DFT results

crystal & space group & system & method & calculated band gap [eV] \\
\hline
thallium gallium aluminum nitride Tl$_2$Ga$_2$AlN$_5$ & R3m & - & HSE06 & 0.36 \\
Zr2PtPd & Amm2 & - & HSE06 & 0.00 \\
Cd2HgSe3 & Cc & +1.5% biaxial strain in the (001) plane & HSE06 & 0.83 \\
strontium tantalum nitride SrTaN$_2$ & R-3m & - & HSE06 & 0.00 \\
AgCoSeS & Cm & - & LDA & 0.00 \\
sodium strontium phosphide NaSrP & F-43m & - & DD-PBE0 & 2.47 \\
CaMnF6 & R-3 & +1.5% biaxial strain in the (0001) plane & HSE06 & 5.61 \\
YPSe$_4$ & P-1 & under an applied pressure of 1 GPa & HSEsol & 1.95 \\